DFT results

We ran r2SCAN meta-GGA on ScIr3B in Pm-3m and found that its K0 is 257 GPa.

We ran r2SCAN meta-GGA on MgAu14Ga in P4/mmm and found that its mean Bader effective charge QB of Mg is 1.65 e, its mean Bader effective charge QB of Au is -0.17 e and its mean Bader effective charge QB of Ga is 0.76 e.